First-principles data

crystal	case	functional	minimum Ti–Ru separation [Å]	q_Bader(Ti solute) [e]	normal expansion relative to the clean grain boundary [Å]
Ti at the (11-23)[1-100] symmetric tilt grain boundary in hcp Ru	substituting for Ru, 3.63 solute atoms per nm²	r²SCAN	2.61	1.46	0.03